Simulation summary

- diamond cubic Si (Fd-3m), Ni on Si's site, charge +1, spin 1/2, about C3v symmetry, nucleus: Si with 1 Ni at 2.28 Å and 3 Si at 2.36 Å, 2.28 Å from the atom with the most spin: DD-PBE0 on HSE06 geometries (remark: sensitive to the k-mesh) net spin on the atom (in its Voronoi cell) 0.201 electrons